{"formula": "Hf2S8SeTe", "sg": "No. 2", "xc": "r²SCAN+D3(BJ)", "average distance between Se and its 6 nearest neighbours [angstrom]": 2.525}
{"formula": "HfK2Se4Sn", "sg": "No. 10", "xc": "r2SCAN meta-GGA", "average distance between Se and its 6 nearest neighbours [angstrom]": 3.071}
{"formula": "Na2S3SeSnZr", "sg": "No. 6", "xc": "r2SCAN meta-GGA", "average distance between Se and its 6 nearest neighbours [angstrom]": 2.881, "average distance between S and its 6 nearest neighbours [angstrom]": 2.830}